r²SCAN, from the Fermi surface run on high-temperature cubic Ni3Sn finished: directionally averaged Drude plasma energy = 5.99 eV
r²SCAN, from the Fermi surface run on Pa3Tc2RhSn3 (P-6) finished: directionally averaged Drude plasma energy = 2.00 eV
r²SCAN, from the Fermi surface run on Cu2BN (P-3m1) finished: directionally averaged Drude plasma energy = 5.40 eV
r²SCAN, from the Fermi surface run on Sn5Sb6 (R-3m) finished: directionally averaged Drude plasma energy = 6.35 eV
r²SCAN+rVV10, from the Fermi surface run on LaY4Te6 (Cmcm) finished: directionally averaged Drude plasma energy = 2.76 eV
r²SCAN, from the Fermi surface run on Hf3TiNi2 (Fd-3m) finished: directionally averaged Drude plasma energy = 2.21 eV
r²SCAN+rVV10, from the Fermi surface run on Ge2SbO6 (P-31m) finished: directionally averaged Drude plasma energy = 3.15 eV
r²SCAN, from the Fermi surface run on BaCaAg4 (P6/mmm) finished: directionally averaged Drude plasma energy = 4.18 eV
r²SCAN+rVV10, from the Fermi surface run on MgCdIn2 (I4/mmm) finished: directionally averaged Drude plasma energy = 9.24 eV
r²SCAN, from the Fermi surface run on Sc4Zr5 (R-3m) finished: directionally averaged Drude plasma energy = 2.78 eV
r²SCAN, from the Fermi surface run on SnP (Cmcm) finished: directionally averaged Drude plasma energy = 7.11 eV
r²SCAN, from the Fermi surface run on MgCu6Ga6 (Immm) finished: directionally averaged Drude plasma energy = 5.54 eV